First-principles data

Task: estimate the r²SCAN result for interstitial F at the (112)[1-10] symmetric tilt grain boundary in θ-CuAl2 (one solute atom per 0.83 nm²) (remark: not checked against measurements).
Answer: segregation energy from an interstitial site in bulk CuAl2 (negative if bound) (most stable site) -0.37 eV

Q: What does r²SCAN give for interstitial O at the metastable form of the coincidence interface of Al-terminated θ-CuAl2(001) with N-terminated WC-type TaN(0001) (most stable interstitial site, one solute atom per 1.08 nm², matched at 3:15 surface cells, rotated by 15°, TaN strained by 0.1% and -3.7%) (remark: not checked against measurements; an idealized interface, with no sites tried inside the TaN; the clean interface may be only metastable; a lower structure may exist)?
A: The segregation energy from an interstitial site in bulk CuAl2 (negative if bound) is -0.69 eV.